tetragonal NiRu2 (space group I4/mmm, tetragonal), at the lattice parameters of Ru2Pt by PBEsol -> ρph(300 K) in the ab plane 11.54 μΩ cm, c-axis resistivity due to electron-phonon scattering at 300 K 18.38 μΩ cm, total EPC strength λ 0.455, mean free path le of conduction electrons at 300 K 4.638 nm
InGeTe (space group R-3m), on the lattice of InSnTe by rVV10 -> average DOS within approximately ±0.2 eV of the Fermi level 0.112 states/eV per atom